Computed values

r2SCAN+rVV10 predicts that EtSH adsorbed on hydroxylated monoclinic ZrO2(-111), with 4.5 bridging OH per nm² (coverage 0.75 per nm², intact) (remark: not checked against measurements; at best metastable, as a reacted form is lower in r2SCAN+rVV10) has an adsorption energy (negative if bound) of -0.92 eV.

rev-vdW-DF2//r2SCAN+rVV10 gives EtSH adsorbed on Si(100)-(2×1), with one H on each dimer atom (coverage 0.85 per nm², intact) (remark: not checked against measurements) an adsorption energy (negative if bound) of -0.28 eV.

HSE06-D3//r2SCAN+rVV10 gives C5Me5H adsorbed on hydroxylated α-Al2O3(0001), with 15.3 bridging OH per nm² (coverage 0.73 per nm², intact) (remark: not checked against measurements) an adsorption energy (negative if bound) of -1.09 eV.

HSE06-D3//r2SCAN+rVV10 predicts that PhEt adsorbed on α-cristobalite SiO2(101) with 4.9 single silanols per nm² (coverage 0.61 per nm², intact) (remark: the same calculation in r2SCAN+rVV10 missed its lab check) has an adsorption energy (negative if bound) of -0.75 eV.

ωB97M-V//r2SCAN+rVV10 gives H2 on the (001) face of fluorinated monoclinic HfO2 with 7.6 bridging F/nm² (coverage 0.95 per nm², intact) (remark: not checked against measurements; one of several forms of this termination; the surface is metastable, as it has a lower form) an adsorption energy (negative if bound) of -0.22 eV.

vdW-DF2 predicts that H2S adsorbate on the clean (111) surface of iridium (coverage 0.98 per nm², intact) (remark: the same calculation in r2SCAN+rVV10 missed its lab check; at best metastable, as a reacted form is lower in r2SCAN+rVV10) has an adsorption energy (negative if bound) of -0.67 eV.

r2SCAN+rVV10 predicts that AlMe3 adsorbed on bare Mo(110) (coverage 0.89 per nm², intact) (remark: this method missed its lab check; counts from the monomer, though the vapour can be largely dimers; at best metastable, as a reacted form is lower in r2SCAN+rVV10) has an adsorption energy (negative if bound) of -2.15 eV.

rev-vdW-DF2//r2SCAN+rVV10 gives HF on the bare GaAs(110) surface (coverage 0.74 per nm², intact) (remark: the same calculation in r2SCAN+rVV10 missed its lab check) an adsorption energy (negative if bound) of -0.46 eV.

optB88-vdW//rev-vdW-DF2 gives the cyclic adsorbate cyclo[CH2CH2CH2CH2CHCH] on a Ru(10-11) slab (remark: the same calculation in rev-vdW-DF2 missed its lab check) an adsorption energy (negative if bound) of -1.61 eV and a formation energy (against CH4(g) and H2(g)) of 3.60 eV.

RPBE-D3//r2SCAN+rVV10 predicts that WF6 adsorbed on amorphous Si3N4 with 4.3 NH2 and 4.3 NH per nm² (coverage 0.86 per nm², intact) (remark: not checked against measurements; partly dissociated, with a bond stretched by over 18%; one small patch, and a learned potential made the glass; the surface is metastable, as it has a lower form) has an adsorption energy (negative if bound) of -0.73 eV.